Computed values

HISS predicts that an iron dopant on a hafnium site in monoclinic hafnium oxide (M_tot = 6 μ_B at q = +2, M_tot = 5 μ_B at q = +1) (remark: the same atoms are lower as another defect; the spin is unsure; the host also self-traps holes; such barriers missed their lab check, and real ones can be far lower) has a hole capture barrier Eb (classical, CCD, initial charge state q = +1) of 0.06 eV and a hole capture barrier from Marcus theory (initial charge state +1) of 0.06 eV.